## monoclinic ordered Sn0.125Si0.375Ge0.5 (No. 6)
GFN1-xTB (tight binding) results
calculated band gap: 0.0 eV